Computed values

With HSE06 on r2SCAN geometries, we obtain for MgZnO2 (Pmc21) with Sb on 12.5% of the Mg sites (2.6×10²¹ cm⁻³) (ordered alloy, periodic array of neutral dopants, at the undoped r2SCAN lattice, site symmetry m, no spin-orbit coupling) (remark: not checked against measurements; the host is distorted throughout the cell; another form is close in energy, and other methods may prefer it) a total magnetic moment per dopant of 1 μ_B, a Sb magnetic moment of 0.40 μ_B and a magnetic moment on the atoms neighboring Sb of 0.21 μ_B.

Calculations on an In atom (bonded to 5 O; 3.86 Å from the defect) at an O vacancy (charge +2; the missing O was bonded to 1 In and 2 Ga; nearest metals In at 1.9 Å, Ga at 2.2 Å, Ga at 2.7 Å, Ga at 3.4 Å and Ga at 3.5 Å) in amorphous indium gallium zinc oxide with an atomic ratio of In:Ga:Zn = 3:2:1 with HSE06 on r2SCAN geometries (remark: such values missed their lab check, which had only other elements; a learned potential made the glass; includes a lasting rearrangement of the glass) yield a ¹¹⁵In quadrupolar coupling constant C_Q of 282 MHz.

With harmonic transition-state theory on RPBE//rev-vdW-DF2, we obtain for the reaction Rh(cod)(Cp)* → Rh(cyclo[CH2CH2CHCHCH2CHCHCH])(Cp)* + H* on Rh(211) precovered with 11.2 H per nm² (1.78 nm² cell, cod: 1,5-cyclooctadiene) (remark: the barrier may be too high, as the path starts above the reactants' lowest state; may be too fast, as any rise to the separated fragments isn't counted) a log10(sr) at 300 °C, with sr the reactive sticking coefficient without blocking by the layer of -21.8.

Calculations on the gas-phase dissociation Pd(NH2)(acac)⁺ → Pd(NH2) + acac⁺ (rearranged) (acac: acetylacetonato) with ωB97M-V//ωB97X-D3(BJ) (remark: not checked against measurements) yield a D(0 K) of 3.50 eV.

With binary-encounter-Bethe (BEB) theory on G0W0 levels//ωB97X-D3(BJ), we obtain for gaseous SiCpMe2 (name: (cyclopentadienyl)dimethylsilicon) (remark: not checked against measurements) a ⟨σ_ion v⟩ for Maxwellian electrons at kT_e = 2 eV of 1.1e-15 m³/s, a ⟨σ_ion v⟩ for Maxwellian electrons at kT_e = 3 eV of 6.8e-15 m³/s, a ⟨σ_ion v⟩ for Maxwellian electrons at kT_e = 5 eV of 3.7e-14 m³/s and a ⟨σ_ion v⟩ for Maxwellian electrons at kT_e = 10 eV of 1.7e-13 m³/s.

Calculations on a C atom (bonded to 4 Si at 1.81 to 1.91 Å; bonded to the added Si; 2.3 Å into the 4H-SiC from the interface) at Si on C's site (charge +2; 2.6 Å into the 4H-SiC from the interface) in a stack of SiO2/4H-SiC(11-20) with r2SCAN ΔSCF on HSE06 geometries (remark: atoms' shifts narrowly missed their lab check; one small model of the interface; includes a wider rearrangement of the stack; atoms move off their sites; not converged with the cell's size) yield a change in the same atom's C 1s binding energy on introducing the defect of 0.76 eV.

Calculations on the reaction Si-O + HF → Si-F + H-O of one molecule with one Si-O bond in a-La2Si2O7 (mean over 3 typical bonds) with r2SCAN+rVV10 (remark: this method missed its lab check on reaction energies; a learned potential made the glass; the search is unsure in glasses with a metal; many such bonds gave no path; at some sites the attacked bond doesn't fully break) yield a net reaction energy E_rxn (reference: molecule in vacuum and empty glass matrix, negative values favorable) of 0.15 eV.

With r2SCAN+rVV10//rev-vdW-DF2, we obtain for Al(CH3CH(CH2)CH3)2Cl adsorbed on Al/Cu-terminated η2-CuAl(001) (axes b < c < a) (remark: the same calculation in rev-vdW-DF2 missed its lab check on binding energies) a harmonic Gibbs free energy of adsorption at 10 Pa and 200 °C of -0.64 eV, a harmonic Gibbs free energy of adsorption at 10 Pa and 300 °C of -0.34 eV and a harmonic Gibbs free energy of adsorption at 10 Pa and 400 °C of -0.05 eV.

Calculations on F diffusing interstitially in TiB2 (No. 191) (in the fastest direction, within the (001) plane) with r2SCAN+rVV10 + harmonic transition-state theory on rescaled r2SCAN geometries and vibrations (remark: not checked against measurements; most of the impurity would be trapped at vacancies, so a measured diffusivity would be lower) yield a log10 of the diffusion coefficient in m²/s at 100 °C of -22.8, a log10 of the diffusion coefficient in m²/s at 400 °C of -15.5, a log10 of the diffusion coefficient in m²/s at 800 °C of -12.1, an apparent activation energy of the diffusion coefficient at 400 °C of 1.22 eV and a log₁₀ of the diffusivity prefactor in m²/s at 400 °C of -6.3.

Calculations on MoOCl4(a) → MoOCl3(a) + Cl(a) on the Mo(110) surface with a preadsorbed oxygen density of 10.7 atoms/nm² (1.12 nm² cell) with harmonic transition-state theory on optB88-vdW//rev-vdW-DF2 (remark: the same calculation in rev-vdW-DF2 missed its lab check on clean surfaces' barriers; the layer rearranges into a higher form than its reference, and a lower one may exist; an adsorbed state may be short-lived; it may split as it lands; a ligand has nearly left the adsorbed molecule; the layer has a lower arrangement that the search missed; the barrier may be far too high, as the path may not begin at the reactant's lowest pose; a lower path, on which other bonds change too, may exist) yield a log10 of the reverse rate constant in s⁻¹ at 300 °C, per site at unit coverages of -4.4.

With HSE06 ΔSCF on r2SCAN+rVV10 geometries, we obtain for a Cl atom (bonded to Si, and to Hf of the surface) of intact adsorbed Si2Cl6 on pristine (001) facet of m-HfO2 (coverage 0.95 per nm²) (remark: its lab check passed, but had no case like this; the surface is metastable, as it has a lower form; at best metastable, as a reacted form is lower) a BE(Cl 2p3/2) relative to E_vac of the surface prior to adsorption (single-line experimental calibration) of 205.22 eV.

Calculations on an In atom (bonded to 5 O at 2.02 to 2.27 Å) in amorphous In-Ga oxide (In:Ga = 1:1) (defect-free, quenched sample 6) with HSE06 on r2SCAN geometries (remark: such values missed their lab check, which had only other elements; a learned potential made the glass) yield a ¹¹⁵In quadrupolar coupling constant C_Q of 287 MHz.

With harmonic transition-state theory on RPBE//rev-vdW-DF2, we obtain for the reaction Ir(MeCp)(cod)* → Ir(cyclo[C(CH2)CHCHCHCH])(cod)* + H* on Ir(111) precovered with 5.6 NH per nm² (1.61 nm² cell, cod: 1,5-cyclooctadiene) (remark: the layer has a lower arrangement that the search missed; the barrier may be too high, as the path starts above the reactants' lowest state; the search may have missed a lower arrangement of the layer; any barrier to entering the layer is left out; may be too fast, as any rise to the separated fragments isn't counted) a log10(sr) at 300 °C, with sr the reactive sticking coefficient without blocking by the layer of -20.2.

Calculations on a Si vacancy with added 2 H near the interface of HfO2 on Si(001) (3.1 Å into the Si from interface 1, the upper (001) face of Si against HfO2) with TASK (remark: one site in one model; the same calculation in HSE06 missed its lab check) yield a defect level (0/-1) above EV of silicon of 0.99 eV.

Calculations on In2O3 (Ia-3) doped on In sites at an atomic ratio Se/(Se + In) = 6.25% (1.9×10²¹ cm⁻³) (periodic array of neutral dopants, site beside 6 O, at the undoped r2SCAN lattice, site symmetry 1, no spin-orbit coupling) with HSE06 on r2SCAN geometries (remark: not checked against measurements; another form is close in energy, and other methods may prefer it) yield an Ev(doped) − Ev(undoped) for the lowest sublevel of the split edge of -0.246 eV, a SW of the lowest VBM sublevel of 12 %, a doping-induced shift of the second-lowest sublevel of the split valence band edge of 0.010 eV and a spectral weight of the second-lowest sublevel of the split valence band edge of 46 %.

With r2SCAN+rVV10, we obtain for the band of the scissor of NH2 bonded to Hf and Si (3 modes per cell) at the reacting site before the step N-H* + N-HfCl3* → (N)2HfCl2* + HCl (earlier: HfCl4 binds at N-H and loses Cl as HCl) on β-Si3N4(0001) with 6.0 NH2/nm² and 6.0 NH/nm² (1.5 nm² cell) (remark: such values missed their lab check in r2SCAN+rVV10) a harmonic vibrational frequency (intensity-weighted average) of 1562 cm⁻¹ and a harmonic band position after H → D exchange of 1155 cm⁻¹.

With PBE0-D3(BJ)/SMD//B3LYP-D4, we obtain for the aqueous cleavage of the Si-N bond of SiF3-N(SiH3)2 (a cluster model of silicon nitride) by H2O2 (keeping its O-O bond) (3 further explicit waters, etchant at 1 mol/L, associative path) (remark: this method missed its lab check; ωB97M-V's Si-N barriers are far below those from measured etch rates) an overall free-energy barrier ΔG‡ (25 °C, largest climb from the reactants or any earlier minimum) of 54.9 kJ mol⁻¹ and a base-10 logarithm of the per-bond Eyring rate in s⁻¹ at 25 °C and an etchant concentration of 1 mol L⁻¹ of 3.2.

With r2SCAN+rVV10, we obtain for the etch step Cl2(g) → Cl (held as an anion, near the surface but with no covalent bond to it) + Cl (on the site's own Si and its neighbour Si), with the surface's Si-Si parted (the first reaction of Cl2 near the Si-Ge back bond of (*Ge)(*Si)(*SiCl)SiCl; Ge in place of one of the site's Si neighbours) on Si(100)-(2×1):Cl with one Cl per dimer atom (1.18 nm² cell) a dipole change Δμ per cell along the outward surface normal (TS minus starting surface) of -0.09 e Å, a Hirshfeld charge on the reacting Si atom at the transition state of 0.12 e and an out-of-plane dipole change per cell with the reaction products still adsorbed (relative to the surface before reaction, positive outwards) of -0.78 e Å.

Calculations on Sc on the Al site complexed with Hf on the Al site in wurtzite AlN (charge 0, spin 1/2, about C1 symmetry, nucleus: N with 3 Al at 1.87 to 1.90 Å and 1 Hf at 2.09 Å, 4.88 Å from the atom with the most spin) with DD-PBE0 on HSE06 geometries yield a ¹⁴N isotropic hyperfine coupling constant of 9.29 MHz, a ¹⁴N anisotropic hyperfine constant b (A∥ = a + 2b) of 1.39 MHz, a ¹⁴N NQCC of -0.92 MHz and an integrated spin magnetization in the atom's Voronoi volume of 0.030 electrons.

Calculations on an O atom (bonded to 4 Zn; 3.23 Å from the defect) at an O vacancy with one H 2.3 Å away (charge -1; as H on metal; the missing O was bonded to 1 Ga and 3 Zn; the metals nearest to the vacant site are Zn at 1.3 Å, Ga at 1.5 Å, Zn at 2.0 Å, Zn at 2.4 Å and Zn at 3.5 Å) in amorphous Ga-Zn oxide (Ga:Zn = 1:5) with DFT (r2SCAN) (remark: not checked against measurements; a learned potential made the glass; metals trap two of the electrons, and in HSE06 such forms are almost never as stable as charge +1; without the cell's charged background, about 0.2 eV higher per unit of positive charge; with the core hole its sign may differ) yield an initial-state O 1s binding energy relative to the average for oxygen in the defect-free film of 0.14 eV and an initial-state ΔBE(O 1s) vs. the same atom without the defect of 0.03 eV.

With DFT (PBEsol), we obtain for cleavage along a (0001) plane doped with Ta at Co sites in Co (No. 194) (4.78 Ta per nm² or 1 per 4 primitive cells of the plane, neutral cell, cut between atomic planes 1.98 Å apart) a traction at a rigid opening displacement of 0.25 Å of 27.9 GPa, a traction at a rigid opening displacement of 0.45 Å of 35.1 GPa, a traction at a rigid opening displacement of 0.55 Å of 35.8 GPa, a traction at a rigid opening displacement of 0.65 Å of 35.2 GPa, a traction at a rigid opening displacement of 0.9 Å of 30.8 GPa and a traction at a rigid opening displacement of 1.4 Å of 18.9 GPa.

Calculations on Cd on Ga's site in β-Ga2O3 (C2/m) (on the Ga site with 6 O neighbours at a mean 2.00 Å, net spin 2 μB at charge +1 and 1 μB at charge 0) with HISS + one-dimensional multiphonon theory with HSE06 coupling (remark: the carrier moves to other atoms on the way, and a lower barrier may exist; the host also self-traps holes; such values missed their lab check badly, and real capture can be far faster) yield a direct NMP hole capture cross section, 300 K, charge state 0 of 2.8e-15 cm².

Calculations on the reactant complex of the gas-phase protolysis ScBrF2 + HF → ScF3 + HBr (singlet) with ωB97X-D3(BJ) yield a d(H–Br) for the bond formed by the reaction of 2.21 Å and a H-Br Mayer bond order (bond formed by the reaction) of 0.14.

With ωB97X-D3(BJ), we obtain for the transition state of the gas-phase protolysis Mo(CH3O)2F4 + CH3OH → Mo(CH3O)3F3 + HF (singlet path) an absolute frequency of the imaginary mode of 329 cm⁻¹ and a Hirshfeld fragment charge (first reactant) of -0.01 e.

With r2SCAN on r2SCAN+rVV10 geometries, we obtain for the reaction Ta-O + HBr → Ta-Br + H-O of one molecule with one Ta-O bond in a-Ta2O5 (at one 2.01 Å bond picked for a low transition state, with the attacked Ta bonded to 5 O, and the leaving O to 3 Ta at angles of 100° and 141° to the bond) (remark: the same calculation in r2SCAN+rVV10 missed its lab check on reaction energies; a learned potential made the glass; the search is unsure in glasses with a metal; the attacked bond doesn't fully break) a net reaction energy E_rxn (reference: molecule in vacuum and empty glass matrix, negative values favorable) of 0.82 eV.

Calculations on P on the Al site in sapphire (Al2O3) (charge -4, C1 symmetry, atom: the defect's P, with 2 O and 2 Al as neighbours) with RPBE at r2SCAN's lattice yield a largest wavenumber from the one-atom partial Hessian (rest of the lattice frozen) of 454 cm⁻¹.

Calculations on In interstitial near the amorphous HfO2/amorphous In3GaZn2O8 interface (1.0 Å into the amorphous HfO2 from interface 1, bonded to 4 O at charge +3, bonded to 1 In + 3 O at charge +1) with DFT (r2SCAN) (remark: one site in one model; a metastable level in HSE06; includes a wider rearrangement of the stack; not converged with the cell's size; the same calculation in HSE06 missed its lab check) yield an E(+3/+2) − EV, with EV of amorphous In3GaZn2O8 of 1.09 eV and an E(+2/+1) − EV, with EV of amorphous In3GaZn2O8 of 0.50 eV.

Calculations on an O atom (of a hydroxyl; neighbours Ga at 1.91 Å (which has 5 O), Ga at 1.91 Å (6 O); H at 0.971 Å; 0.97 Å from the defect) at interstitial H (charge +1; as a hydroxyl; nearest metals Ga at 2.3 Å, Ga at 2.4 Å, Ga at 2.7 Å, Ga at 2.9 Å and Ga at 3.1 Å) in amorphous gallium zinc oxide with an atomic Ga:Zn ratio of 5:1 with r2SCAN with half a core hole (remark: such values missed their lab check; a learned potential made the glass) yield a change in oxygen K-edge X-ray absorption onset energy from that of the same atom without the defect of 3.01 eV and a centre-of-gravity shift of the O K-edge absorption spectrum with respect to the same atom in the defect-free cell of 1.53 eV.

Calculations on the cleavage of CF2CCHCCF* into CCCHCCF2* and F* on the Al/Cu-terminated (101) surface of θ-phase CuAl2 with harmonic transition-state theory on RPBE//rev-vdW-DF2 (remark: the surface itself rearranges) yield a log10 of the rate constant of the forward reaction in s⁻¹ at 200 °C of 5.3, a log10 of the rate constant of the forward reaction in s⁻¹ at 300 °C of 6.7, a log10 of the rate constant of the forward reaction in s⁻¹ at 400 °C of 7.7, a log10 of the reverse rate constant in s⁻¹ at 300 °C, per site at unit coverages of -10.2 and a log10 of the reactive sticking probability at 300 °C of 0.0.

Calculations on an Al atom (bonded to 1 O at 1.77 Å, 1 F at 1.79 Å and 2 N at 1.86 to 1.89 Å; bonded to the added F; 0.6 Å into the Al0.25Ga0.75N from the interface at the Ga face (0001) of Al0.25Ga0.75N) at an N vacancy with added F (charge 0; 0.6 Å into the Al0.25Ga0.75N from the interface at the Ga face (0001) of Al0.25Ga0.75N) in a stack of Al2O3 on Al0.25Ga0.75N(0001) with PBEsol ΔSCF on HSE06 geometries (remark: atoms' shifts narrowly missed their lab check; one small model of the interface; the glass has partly ordered; the frozen core made Al's shifts 12% off in test molecules) yield a change in the same atom's Al 2p binding energy on introducing the defect of 0.68 eV, an Al 2p binding-energy shift excluding final-state screening, vs. the same atom with no defect of 0.58 eV and a final-state component of the Al 2p CLS vs. the same atom in the defect-free cell of 0.10 eV.

With r2SCAN on HSE06 geometries, we obtain for H at an interstitial site complexed with Mg on the Zr site in m-ZrO2 (charge 0, spin 1/2, about C1 symmetry, nucleus: O with 1 Mg at 2.12 Å and 3 Zr at 2.15 to 2.26 Å, 2.61 Å from the atom with the most spin) (remark: this charge is never the stable one; in a test radical the isotropic part was over 25% off the all-electron value) a ¹⁷O hyperfine coupling (Axx + Ayy + Azz)/3 of -6.33 MHz and an anisotropic part b of the ¹⁷O hyperfine interaction (A∥ = a_iso + 2b) of -6.24 MHz.

With optB88-vdW//rev-vdW-DF2, we obtain for the reaction Ru(hfac)2(CO)2(g) + CH3CH2OH(g) → Ru(s) + 2 Hhfac(g) + CH3CHO(g) + 2 CO(g) (Hhfac: hexafluoroacetylacetone (enol), hfac: hexafluoroacetylacetonate) (remark: this method missed its lab check, putting depositions too far uphill) a reaction energy (electronic) of 3.00 eV, a ΔG at 200 °C with each gas at 1 bar of 0.23 eV, a ΔG at 300 °C with each gas at 1 bar of -0.29 eV and a ΔG at 400 °C with each gas at 1 bar of -0.80 eV.